Formula & System & Functional & Remark & Transition-state energy relative to the separated reactants [eV] & Activation energy E$_{a}$ referenced to the adsorbed state [eV] & ΔE$_{TS}$, inhibited minus uninhibited surface, each at its best site [eV] & ΔE, separated reactants → adsorbed products [eV] \\
\hline
amorphous SiO$_{2}$ with 4.1 OH per 100 Å² of surface & reaction O-H* + Ru(C6H6)(chd) → O-Ru(C6H6)(chd·H)* (Ru(C6H6)(chd) = (benzene)(1,3-cyclohexadiene)ruthenium) at a full inhibitor layer of (dimethylamino)trimethylsilane (bound by SiMe3(NMe2) + H* → SiC3H9* + C2H7N; 2.8 per nm²), 1.45 nm² supercell & ωB97M-V//r2SCAN+rVV10 & not checked against measurements; a spectator ligand has slipped on or left its metal; one patch of a glass that a learned potential made; the slab has a lower form & 2.90 & 3.67 & 3.22 & 2.14 \\